We ran r2SCAN+U on Ag₇CuF₁₂ in P1̄, #2 and found that its mean Bader charge on silver atoms is 0.99 e, its mean Bader charge on copper atoms is 1.42 e and its mean Bader charge on fluorine atoms is -0.69 e.

When NiAuO₂ in P6₃/mmc, #194 is calculated with r2SCAN+U, the mean Bader charge on nickel atoms is 1.41 e, the mean Bader charge on gold atoms is 0.59 e and the mean Bader charge on oxygen atoms is -1.00 e.